Computed values

EAM (force field) run on CuPtAl6 in P4/mmm finished: formation energy referenced to the Pm3̄m phases of CuAl₃ and PtAl₃ = 2.976 meV per atom